{"formula": "beta-gallium oxide", "sg": "C2/m, monoclinic", "case": "Fe dopant on a Ga site neighboring a Ca dopant on a Ga site (FeGa–CaGa), charge +1, spin 3/2, on the Ga site with 6 O at a mean 2.00 Å and the Ga site with 6 O at a mean 2.00 Å, about C1 symmetry, nucleus: Ca with 6 O at 2.14 to 2.35 Å, part of the defect, 3.13 Å from the atom with the most spin", "xc": "DD-PBE0 on HSE06 geometries", "remark": "the ground state is unsure", "⁴³Ca quadrupolar coupling constant CQ [MHz]": -4.34, "local spin population from Voronoi analysis [electrons]": 0.003}